Computed values

1. aqueous [Sc(C2H5O7P2)(OH)(H2O)3]⁻ ion, distorted octahedral, singlet, ligand bound by 2 phosphoryl O, protonated at alcohol O and phosphoryl O; ligand, in any protonation state: 1-hydroxyethane-1,1-diphosphonate: B3LYP-D4/C-PCM with no outer waters shortest bond length from Sc to the ligand's phosphoryl O 2.039 Å, longest bond length from Sc to the ligand's phosphoryl O 2.065 Å, Sc–O(hydroxo) bond length 1.955 Å, shortest Sc–Ow bond distance 2.223 Å, longest Sc–O(H2O) bond 2.274 Å